First-principles data

Task: estimate the r2SCAN-D4//ωB97X-D3(BJ) result for the gas-phase dissociative electron attachment e⁻ + GeMe3(NC4H8) → GeMe3⁻ + NC4H8 (ligand: pyrrolidino) (remark: not checked against measurements).
Answer: thermochemical threshold energy at 0 K 1.78 eV

Task: estimate the CCSD(T)//ωB97X-D3(BJ) result for the dissociative attachment process e + BiF$_{2}$ → F⁻ + BiF in the gas phase (remark: not checked against measurements).
Answer: thermochemical threshold energy at 0 K 0.44 eV

Q: What does ωB97M-V//ωB97X-D3(BJ) give for the gas-phase dissociative ionization e⁻ + SnH2(NCMe) → SnH(NCMe) + H⁺ + 2 e⁻ (NCMe: acetonitrile) (remark: not checked against measurements)?
A: The thermochemical threshold energy at 0 K is 16.17 eV.

Q: What does ωB97M-V//ωB97X-D3(BJ) give for the ionizing electron–molecule collision e + Mo(O$_{2}$CH) → O$_{2}$CH + Mo⁺ + 2e in the gas phase (remark: not checked against measurements)?
A: The thermochemical threshold energy at 0 K is 10.71 eV.

Task: estimate the PBE0-D3(BJ)//ωB97X-D3(BJ) result for electron-impact cracking of CrO$_{2}$(NH$_{2}$)$_{2}$ gas to CrO$_{2}$(NH$_{2}$)⁺ + NH$_{2}$ + 2e⁻ (remark: not checked against measurements; a structure keeps a stray imaginary mode).
Answer: thermochemical threshold energy at 0 K 12.27 eV

Task: estimate the PBE0-D3(BJ)//ωB97X-D3(BJ) result for the electron-induced loss of a singly charged bromine cation from gas-phase SiH$_{2}$Br leaving neutral SiH$_{2}$ and 2 free electrons (remark: not checked against measurements).
Answer: thermochemical threshold energy at 0 K 14.98 eV

Task: estimate the ωB97M-V//ωB97X-D3(BJ) result for the process e⁻ + Mo(OH)$_{4}$ → Mo(OH)$_{3}$⁻ + OH (DEA, gas phase) (remark: not checked against measurements).
Answer: thermochemical threshold energy at 0 K 2.85 eV

Task: estimate the r2SCAN-D4//ωB97X-D3(BJ) result for the gas-phase ion-pair formation e⁻ + Si(tBu)Cl2 → SiCl2⁻ + tBu⁺ + e⁻ (remark: not checked against measurements).
Answer: thermochemical threshold energy at 0 K 7.13 eV

Task: estimate the CCSD(T)//ωB97X-D3(BJ) result for the gas-phase dissociative electron attachment e⁻ + MoCl3(OMe) → MoCl3⁻ + OCH3 (remark: not checked against measurements).
Answer: thermochemical threshold energy at 0 K 0.87 eV

Task: estimate the r2SCAN-D4//ωB97X-D3(BJ) result for SbI$_{2}$⁻ formation by electron attachment to gas-phase SbI$_{3}$ with loss of a neutral iodine atom (remark: not checked against measurements; a ground state's spin is unsure).
Answer: thermochemical threshold energy at 0 K -0.15 eV

Q: What does CCSD(T)//ωB97X-D3(BJ) give for the gas-phase dissociative ionization e⁻ + GeH2(NMe2) → GeH(NMe2)⁺ + H + 2 e⁻ (remark: not checked against measurements)?
A: The thermochemical threshold energy at 0 K is 9.98 eV.

Q: What does CCSD(T)//ωB97X-D3(BJ) give for the gas-phase ion-pair formation e⁻ + iBu → C3H6⁺ + CH3⁻ + e⁻ (parent molecule: isobutyl radical) (remark: not checked against measurements)?
A: The thermochemical threshold energy at 0 K is 10.53 eV.